hexagonal lanthanum sesquioxide (space group P3̄m1), Al_La defect, charge -1, spin 1/2, about Cs symmetry, nucleus: La with 7 O at 2.41 to 2.94 Å, with the most spin, mean of 2 alike by DD-PBE0 on HSE06 geometries (remark: hardly checked against measurements for such a metal; the cell is far too small for this state; the orbital term is left out, and may be large; the isotropic part lacks core polarization) → isotropic HFCC for lanthanum-139 19.3 MHz, axial component T of the ¹³⁹La A-tensor (A∥ = a_iso + 2T) 9.08 MHz